Calculated properties

orthorhombic Zr2TaNb2N5 in Imm2, uniaxial strain ∥ [100]: +3% by SevenNet-l3i5 (machine-learned potential) → energy relative to the unstrained structure 6.278 meV atom⁻¹, uniaxial stress (tension positive) 5.875 GPa
monoclinic Sb4Se3Te3 in Pm, -3% uniaxial deformation along [100], cell otherwise fixed by PBE+D3(BJ) → energy relative to the unstrained structure 4.910 meV atom⁻¹, uniaxial stress (tension positive) -1.827 GPa
orthorhombic Sn2GeSiO8 in Cmm2, biaxially strained by -1% in the (001) plane by rigid-ion Morse (force field) → energy relative to the unstrained structure 3.124 meV atom⁻¹, mean in-plane stress (negative in compression) -4.920 GPa
Co2Ni3Cu3 in P4mm, +2% biaxial strain in the (110) plane by SevenNet-0 (machine-learned potential) → energy relative to the unstrained structure 3.694 meV atom⁻¹, mean in-plane stress (negative in compression) 2.504 GPa
tetragonal In2GaPSb2 in I-4m2, uniaxial strain ∥ [001]: -1% by PET-OMAD-S (machine-learned potential) → energy relative to the unstrained structure 0.426 meV atom⁻¹, uniaxial stress (tension positive) -0.449 GPa
trigonal TiSn2S4Se2 in P-3m1, biaxially strained by -1.6% in the (0001) plane by PBE+D3(BJ) → energy relative to the unstrained structure 5.582 meV atom⁻¹, mean in-plane stress (negative in compression) -2.491 GPa
rhombohedral TiBiFe2O6 in R3, biaxially strained by +4.5% in the (0001) plane by GGA-PBEsol (remark: doubtful) → energy relative to the unstrained structure 33.19 meV atom⁻¹
orthorhombic PbGe7 in Pmm2, [100]–[010] shear strain: +1.5% by PET-OMat-S (machine-learned potential) → energy relative to the unstrained structure 0.439 meV atom⁻¹, shear stress 0.343 GPa
MgGeO3 ilmenite, uniaxial strain ∥ [11-20]: +0.75% by DFT-LDA → energy relative to the unstrained structure 0.446 meV atom⁻¹, uniaxial stress (tension positive) 2.283 GPa
Al4PSbAs2 in I-4, +0.8% biaxial strain in the (001) plane by GGA-PBEsol → energy relative to the unstrained structure 0.923 meV atom⁻¹, mean in-plane stress (negative in compression) 0.801 GPa
B2 CuPd in Pm-3m, biaxially strained by +2% in the (001) plane by MEAM (force field) → energy relative to the unstrained structure 1.566 meV atom⁻¹, mean in-plane stress (negative in compression) 1.119 GPa
cubic AlP, uniaxial strain ∥ [110]: -3% by DFT-LDA → energy relative to the unstrained structure 7.736 meV atom⁻¹, uniaxial stress (tension positive) -4.174 GPa
Co2NiSi6 in P-3m1, -1.5% biaxial strain in the (0001) plane, other dimensions held by GFN1-xTB (tight binding) → energy relative to the unstrained structure 6.482 meV atom⁻¹, mean in-plane stress (negative in compression) -5.320 GPa
beta-WP2, +2.4% uniaxial deformation along [100], cell otherwise fixed by PET-OMAD-S (machine-learned potential) → energy relative to the unstrained structure 7.264 meV atom⁻¹, uniaxial stress (tension positive) 6.562 GPa
monoclinic Al2TaNbO8 in Cm, uniaxial strain ∥ [010]: -4.5% by GGA-PBEsol → energy relative to the unstrained structure 23.25 meV atom⁻¹, uniaxial stress (tension positive) -13.78 GPa
monoclinic GeSi3 in Cm, uniaxial strain ∥ [100]: +0.75% by Tersoff (force field) → energy relative to the unstrained structure 0.507 meV atom⁻¹, uniaxial stress (tension positive) 1.056 GPa
rhombohedral SrSnHfZrO6 in R3m, biaxially strained by -1.5% in the (0001) plane by CHGNet 0.3.0 (machine-learned potential) → energy relative to the unstrained structure 3.197 meV atom⁻¹, mean in-plane stress (negative in compression) -2.362 GPa
InGaSSe in R3m, +1.5% uniaxial strain along [11-20] by MACE-MPA-0+D3(BJ) (machine-learned potential) → energy relative to the unstrained structure 1.325 meV atom⁻¹, uniaxial stress (tension positive) 1.073 GPa
InGaAsSb in R3m, +1.2% biaxial strain in the (0001) plane by MACE-MPA-0 (machine-learned potential) → energy relative to the unstrained structure 2.453 meV atom⁻¹, mean in-plane stress (negative in compression) 1.086 GPa
monoclinic Pb2Sn4Se3Te3 in P2/m, biaxially strained by -2.4% in the (001) plane by GGA-PBEsol → energy relative to the unstrained structure 7.458 meV atom⁻¹, mean in-plane stress (negative in compression) -1.623 GPa
Sr2CaTi3O9 in Cmmm, +2% uniaxial strain along [010] by MACE-MPA-0 (machine-learned potential) → energy relative to the unstrained structure 3.854 meV atom⁻¹, uniaxial stress (tension positive) 5.082 GPa
orthorhombic SnSiO4 in Cmmm, [100]–[001] shear strain: +5.4% by CHGNet 0.3.0 (machine-learned potential) → energy relative to the unstrained structure 12.71 meV atom⁻¹, shear stress 7.665 GPa
SiO2 in I-4, -1.5% biaxial strain in the (110) plane by GGA-PBE → energy relative to the unstrained structure 1.939 meV atom⁻¹, mean in-plane stress (negative in compression) -0.943 GPa
Sn2GePb in P3m1, -3% uniaxial strain along [0001], other dimensions held by rev-vdW-DF2 (remark: doubtful) → energy relative to the unstrained structure 7.112 meV atom⁻¹
monoclinic K2S2O4ClF in Pm, -3% uniaxial deformation along [100], cell otherwise fixed by GGA-PBEsol → energy relative to the unstrained structure 2.759 meV atom⁻¹, uniaxial stress (tension positive) -1.238 GPa
rhombohedral Al4C3, biaxially strained by +3% in the (11-20) plane by GGA-PBEsol → energy relative to the unstrained structure 21.91 meV atom⁻¹, mean in-plane stress (negative in compression) 9.806 GPa
orthorhombic VPtNi in Pmmm, biaxially strained by +3% in the (001) plane by MACE-MPA-0 (machine-learned potential) → energy relative to the unstrained structure 31.22 meV atom⁻¹, mean in-plane stress (negative in compression) 11.86 GPa
trigonal PtPdTe2Se2 in P3m1, uniaxial strain ∥ [11-20]: +1% by PET-MAD-S 1.6 (machine-learned potential) → energy relative to the unstrained structure 0.650 meV atom⁻¹, uniaxial stress (tension positive) 0.899 GPa
tetragonal Pb5SSeTe3 in I4mm, uniaxial strain ∥ [001]: +1.6% by GGA-PBE → energy relative to the unstrained structure 1.092 meV atom⁻¹, uniaxial stress (tension positive) 0.608 GPa
tetragonal HgBa2CuO4 in P4/mmm, uniaxial strain ∥ [100]: +1% by MACE-MPA-0 (machine-learned potential) → energy relative to the unstrained structure 0.604 meV atom⁻¹, uniaxial stress (tension positive) 1.016 GPa
trigonal AgCu in P3m1, biaxially strained by -1.5% in the (11-20) plane by PET-OMAD-S (machine-learned potential) → energy relative to the unstrained structure 3.244 meV atom⁻¹, mean in-plane stress (negative in compression) -2.302 GPa
LiAgTa2O6 in R32, -1.5% biaxial strain in the (0001) plane by GGA-PBEsol → energy relative to the unstrained structure 4.472 meV atom⁻¹, mean in-plane stress (negative in compression) -4.013 GPa